{"compound": "CFe2NiZn", "space_group": "#123", "method": "DFT-r2SCAN", "DOS near EF (about ±0.2 eV) [states/eV per atom]": 0.519, "spin polarization around the Fermi energy [%]": -43.03, "largest local magnetic moment (spin contribution) [μB]": 2.334}
{"compound": "Cd3Hg4SSe6", "space_group": "Cm", "method": "Stillinger-Weber (force field)", "V/N [Å³ per atom]": 27.5}
{"compound": "NOSb", "space_group": "#9", "method": "DFT-HSE06", "V/N [Å³ per atom]": 20.8}
{"compound": "YZnIn", "space_group": "C2/m", "method": "DFT (LDA)", "DOS near EF (about ±0.2 eV) [states/eV per atom]": 0.713}
{"compound": "As4GaIn4P", "space_group": "#44", "method": "vdW-DF2", "formation enthalpy [eV/atom]": -0.23}
{"compound": "Cu5AgP", "space_group": "P4/mmm", "system": "+2.25% shear strain between [110] and [001]", "method": "DFT-r2SCAN", "DOS near EF (about ±0.2 eV) [states/eV per atom]": 0.315, "E(ε) − E(0) [meV per atom]": 0.672, "shear component of the stress tensor [GPa]": 0.726}
{"compound": "Mn2CoAl3", "space_group": "P4/mmm", "system": "+3% biaxial strain in the (001) plane", "method": "DFT-PBEsol", "lattice strain Δd/d0 of the (001) planes [%]": -6.384}
{"compound": "IrNb2O8Ru", "space_group": "#44", "system": "biaxially strained by +0.5% in the (001) plane", "method": "DFT-r2SCAN", "cell length a [Å]": 6.821, "b [Å]": 6.830, "c [Å]": 5.851, "density [g/cm^3]": 7.396, "average nearest-neighbor distance [Å]": 1.973, "shortest Nb–X distance (X in the first shell) [Å]": 1.915}